Simulation summary

Formula	Space group	Case	Theory	Remark	Result
Mg2NbCu3	P4/mmm	-	r2SCAN meta-GGA	-	formation energy from the elements 0.01 eV atom⁻¹
ScInZr2B4	Cmmm	-	DFT (PBEsol)	-	cell volume per atom 14.3 Å^3/atom
double perovskite Sr2AlTaO6	Fm-3m	+2.4% uniaxial strain along [001]	DFT-LDA	without LO-TO splitting	highest optical phonon frequency at Γ 874 1/cm
Mg3Ir2RhSi3	P-62m	-	PET-OMAD-S (machine-learned potential)	-	B0 155 GPa